Simulation summary

Q: What does v2-sregTM give for monoclinic SnGeSi2O8 (C2/m, monoclinic)?
A: The electron effective mass m* is 0.31 m_0.

Task: estimate the HISS result for orthorhombic Cs4Zn2SnSi (Amm2, orthorhombic).
Answer: electron effective mass m* 0.43 m_0

Q: What does vdW-DF-cx give for triclinic Zn3CdAl2P2N8 (P1, triclinic)?
A: The electron effective mass m* is 0.33 m_0.

Task: estimate the GGA-PBEsol result for Ba2SrCaTa2O9 (P-3m1).
Answer: electron effective mass m* 0.62 m_0

Q: What does r2SCAN+D3(BJ) give for Bi4SOSe2Cl4 (Cm)?
A: The electron effective mass m* is 0.77 m_0.

Q: What does GGA-PBEsol give for AgAsN2 (I-42d) (remark: doubtful: the gap is so narrow that the bands may be inverted)?
A: The electron effective mass m* is 0.15 m_0.

Task: estimate the r²SCAN result for Na5H4Cl (Immm).
Answer: electron effective mass m* 0.56 m_0

Q: What does GGA-PBEsol give for trigonal LuTiSbO6 (P312, trigonal)?
A: The electron effective mass m* is 0.78 m_0.

Q: What does GGA-PBEsol give for orthorhombic LuAuOS (Cmme, orthorhombic) (remark: doubtful: the gap is so narrow that the bands may be inverted)?
A: The electron effective mass m* is 0.59 m_0.

Q: What does rMS-RPBEl give for rhombohedral Sr2AuAs (R-3m, rhombohedral)?
A: The electron effective mass m* is 0.26 m_0.

Task: estimate the EV93 result for tetragonal Ag2SI4 (I4/m, tetragonal).
Answer: electron effective mass m* 0.74 m_0

Q: What does r²SCAN give for cubic Ca2MnTeO6 (Fm-3m, cubic) (remark: not the ground state)?
A: The electron effective mass m* is 0.35 m_0.

Task: estimate the LDA result for Ba3B2Sn3O12 (P-62m).
Answer: electron effective mass m* 0.45 m_0

Task: estimate the GGA-PBEsol result for trigonal KNaCu2Te2 (P-3m1, trigonal).
Answer: electron effective mass m* 0.10 m_0

Task: estimate the PBEsol+D3 result for monoclinic Li3ClIBr (Cc, monoclinic).
Answer: electron effective mass m* 0.39 m_0

Q: What does GGA-PBEsol give for Al5P4As (I-4m2) (remark: doubtful)?
A: The electron effective mass m* is 0.34 m_0.

Task: estimate the r²SCAN result for orthorhombic Na2SiS3 (Cmc21, orthorhombic).
Answer: electron effective mass m* 0.78 m_0

Q: What does TASK give for tetragonal CsKCa2Sb2 (P4mm, tetragonal)?
A: The electron effective mass m* is 0.82 m_0.

Task: estimate the r2SCAN+D3(BJ) result for HfSn2S4Se2 (Cm).
Answer: electron effective mass m* 0.74 m_0

Q: What does HSE06+D3(BJ) give for orthorhombic BiSbS2F2 (Pmn21, orthorhombic)?
A: The electron effective mass m* is 0.48 m_0.

Q: What does GGA-PBEsol give for monoclinic CsNa2Au3Br6 (C2/m, monoclinic)?
A: The electron effective mass m* is 0.41 m_0.

Q: What does LDA give for monoclinic Sr2Sb2O5 (C2/m, monoclinic) (remark: doubtful: it relaxed to a cell whose proportions differ from the given one's by over 8%)?
A: The electron effective mass m* is 1.88 m_0.

Q: What does r²SCAN give for trigonal SrCa2As2 (P-3m1, trigonal)?
A: The electron effective mass m* is 0.71 m_0.

Q: What does TM give for tetragonal Sr2ZnTe2F2 (P-4m2, tetragonal)?
A: The electron effective mass m* is 0.26 m_0.